According to BLYP, NiAs-type AlAs (space group No. 194) has an energy of formation of -0.3 eV per atom. As measured, AlAs (F-43m) has a formation enthalpy of -28 kcal/mol, or -0.607 eV/atom. According to PET-OMat-S (machine-learned potential), intermetallic Ti<sub>3</sub>WCo<sub>8</sub> (space group No. 160) has an energy of formation of -0.2 eV per atom. At the r²SCAN+SOC level, GaBi (space group P63/mmc) (remark: doubtful: it relaxed to a cell whose proportions differ from the given one's by over 8%) shows an energy of formation of 0.1 eV per atom. According to GGA-PBE, the thallium cadmium copper oxide Tl<sub>2</sub>Cd<sub>2</sub>CuO<sub>6</sub> (space group No. 139) has an energy of formation of -0.6 eV per atom. According to MACE-MPA-0 (machine-learned potential), Nb<sub>6</sub>WC<sub>2</sub>N<sub>5</sub> (space group No. 156) has an energy of formation of -0.7 eV per atom. According to LDA, Ga<sub>6</sub>P<sub>5</sub>As (space group No. 21) (remark: doubtful: it includes the strain energy of another functional's geometry) has an energy of formation of -0.4 eV per atom. At the SevenNet-l3i5 (machine-learned potential) level, the strontium titanium tin oxide Sr<sub>2</sub>TiSnO<sub>6</sub> (space group No. 123) shows an energy of formation of -2.7 eV per atom. According to PW91, Ti3SnO8 (space group R-3) (remark: doubtful: it includes the strain energy of another functional's geometry) has an energy of formation of -2.6 eV per atom. According to LDA, FePtB (space group Ima2) (remark: doubtful: it includes the strain energy of another functional's geometry) has an energy of formation of -0.1 eV per atom. According to PW91, AuBiSSe (space group No. 160) has an energy of formation of -0.1 eV per atom. According to SCAN, the tantalum molybdenum telluride TaMo<sub>3</sub>Te<sub>8</sub> (space group No. 187) (remark: doubtful: it includes the strain energy of another functional's geometry) has an energy of formation of -0.3 eV per atom. At the r²SCAN level, MoSTe (space group No. 186) (remark: doubtful: it includes the strain energy of another functional's geometry) shows an energy of formation of -0.6 eV per atom.